Simulation summary

formula	method	remark	activation energy from the adsorbed reactant [eV]
breakdown of CH₃NH already adsorbed on molybdenum (110) into CH₃* and NH*	RPBE//rev-vdW-DF2	-	1.34
the reaction CH2CC* → CHCC* + H* on Ru(10-15)	rev-vdW-DF2	this method missed its lab check	0.85
CH₃CC(O)CCHCHC* → CH₂CC(O)CCHCHC* + H* on Ir(111)	optB88-vdW//rev-vdW-DF2	the same calculation in rev-vdW-DF2 missed its lab check	0.35
CH₃CH* → CH₃C* + H* on Rh(111)	optB88-vdW//rev-vdW-DF2	the same calculation in rev-vdW-DF2 missed its lab check	0.03